Calculated properties

crystal & space group & case & theory & remark & result & lab value \\
\hline
In$_3$GaSe$_3$S & P3m1 & neutral Ga vacancy (VGa), supercell size: 32 atoms, reference: pure elements & DFT-LDA & doubtful: it includes the strain energy of another functional's geometry & defect formation energy 2.38 eV & - \\
Mn$_2$FeCo & Immm & - & DFT (PBEsol) & - & ΔH$_f$ 0.11 eV atom⁻¹ & - \\
cubic aluminium antimonide & - & - & DFT (PBE) & - & bulk modulus B 50 GPa & bulk modulus = 58.2 GPa (zincblende) \\
(10-10)-oriented Ru$_3$Co$_2$NiAl$_6$ surface & P-3m1 & film thickness 3.6 Å & DFT (PBEsol) & - & magnetic moment 0.25 Bohr magnetons per atom & - \\
LiAlH$_4$ (LAH) & P-43m & (110)-oriented surface, film thickness 5.7 Å & DFT (PBEsol) & - & surface energy σ 0.12 J/m^2 & - \\
Pd$_5$Pt$_3$ & I4/mmm & - & PET-OMat-S (machine-learned potential) & - & average volume per atom 15.3 Å3/atom & - \\
Na2Mg2SbAs & Pmma & (110) surface, 6.7 Å film & DFT-LDA & - & VBM depth below vacuum 4.44 eV & - \\
purple plague (gold dialuminide) & - & (111)-oriented surface, film thickness 13.9 Å & MS2 & - & E$_{vac}$ − E$_F$ 4.32 eV & - \\